## La6Ge2AsTe3 (P-1)
HSE06 results
mean density of states in a window of roughly ±0.4 eV centred on EF: 0.218 states/eV per atom

## PdN2O6 (P21/c)
LDA results
remark: doubtful
reciprocal of the direction-averaged inverse hole effective mass: 3.320 m0

## zinc aluminum telluride (ZnAl2Te4) (P-42m)
HISS results
calculated largest gap near EF: 2.565 eV
calculated E_gap (HOMO-LUMO): 2.565 eV

## hafnium trisulphide (HfS3) (P21/m)
RS-DDH results
calculated largest gap near EF: 2.061 eV
calculated E_gap (HOMO-LUMO): 2.061 eV
experiment: optical gap 1.95 eV (ZrSe3 type, diffuse reflectance spectroscopy)